Calculated properties

| Compound | Case | Theory | Remark | Result |
|---|---|---|---|---|
| an O vacancy near the interface of HfO2 on Si(001) | 1.0 Å into the amorphous HfO2 from interface 2, the lower (001) face of Si against HfO2, at a site bonded to 1 Hf + 1 Si | HISS | one site in one model; a lower structure may be missing; the same calculation in HSE06 missed its lab check | effective correlation energy U_eff at charge state +1 0.18 eV |
| interstitial O near the interface of SiO2 on Si3N4 | 5.5 Å into the amorphous SiO2 from interface 1, bonded to 2 Si at charge 0, bonded to 2 Si at charge -2 | TASK | one site in one model; the defect moves or rebonds away from this site; not converged with the cell's size; its depth differs with its charge; the same calculation in HSE06 missed its lab check | effective correlation energy U_eff at charge state -1 0.06 eV |
| interstitial molecular O2 in amorphous InGaZnO4 quenched at 3 K/ps | at a void-edge site hosting molecular O2 (S = 1) at q = 0, neither O coordinated to a metal | r2SCAN | a learned potential made the glass; not checked against measurements, and a related check on crystals missed; one site in one model | U_eff 0.34 eV |
| Si3≡C• dangling bond near the SiO2/4H-SiC(11-20) interface | interface 2, 0.9 Å inside the 4H-SiC | r2SCAN | one site in one model; a lower electronic state wasn't relaxed; the same calculation in HSE06 failed its lab check | effective correlation energy U_eff at charge state 0 1.68 eV |
| interstitial O in amorphous In-Ga-Zn oxide (In:Ga:Zn = 1:4:1) | at a site where it rests at charge 0 as a peroxide ion, with O bonded to Ga at 2.03 Å, Ga at 2.10 Å, and O bonded to Zn at 2.03 Å, In at 2.17 Å, In at 2.25 Å | HSE06 | a learned potential made the glass; not checked against measurements, and a related check on crystals missed; a single hole may be bound too weakly; one site in one model | U_eff -0.74 eV |
| V_O defect in the interface region of a-Al2O3 on a-InGaZn4O7 | site in the amorphous Al2O3 film, 3.0 Å off interface 2, CN = 3 (Al) | TASK | one site in one model; includes a wider rearrangement of the stack; not converged with the cell's size; a lower structure may be missing; the same calculation in HSE06 missed its lab check | effective correlation energy U_eff at charge state +1 -1.17 eV |
| N on O's site in amorphous In-Ga-Zn oxide (In:Ga:Zn = 3:2:1) | mean over sites | DD-PBE0 | a learned potential made the glass; not checked against measurements, and a related check on crystals missed; a single hole may be bound too weakly | U_eff 0.06 eV |
| one N atom replacing one O atom in amorphous In-Ga-Zn oxide (In:Ga:Zn atomic ratio 2:3:1) | original local environment of the O site: 1 Ga at 1.91 Å, 2 Zn at 1.95 and 1.98 Å, 1 In at 2.20 Å | DD-PBE0 | a learned potential made the glass; not checked against measurements, and a related check on crystals missed; a single hole may be bound too weakly; one site in one model; includes a lasting rearrangement of the glass | U_eff -0.77 eV |
| interstitial O in amorphous In-Ga-Zn oxide (In:Ga:Zn = 4:1:1) | at a site where it rests at charge 0 as a peroxide ion, with O bonded to Zn at 2.08 Å, In at 2.16 Å, and O bonded to In at 2.18 Å, In at 2.31 Å, Zn at 2.36 Å | r2SCAN | a learned potential made the glass; not checked against measurements, and a related check on crystals missed; a single hole may be bound too weakly; one site in one model | U_eff -0.48 eV |
| Si vacancy close to the interface of a Si0.5Ge0.5 epilayer pseudomorphically strained to Si(001) | 2.1 angstroms inside the Si0.5Ge0.5 from interface 1, at a site with 2 Ge and 2 Si bonds | HISS | one site in one model; a nearby site is lower; a lower state of another sort isn't counted; the same calculation in HSE06 missed its lab check | effective correlation energy U_eff at charge state -1 0.25 eV |
| interstitial molecular O2 in amorphous In-Ga-Zn-O with In:Ga:Zn of 2:1:2 | next to a cavity, relaxed structure at charge 0: triplet O2 bound to In through one O at 2.57 Å, second O not metal-bound | HSE06 | a learned potential made the glass; not checked against measurements, and a related check on crystals missed; one site in one model | U_eff 0.51 eV |
| silicon dangling bond with two Si neighbors and one O neighbor, near the interface of a HfO2/SiO2 bilayer on Si(001) | in the silicon, 0.6 Å away from interface 1 with SiO2, top (001) face | TASK | one site in one model; the same calculation in HSE06 failed its lab check | effective correlation energy U_eff at charge state 0 1.10 eV |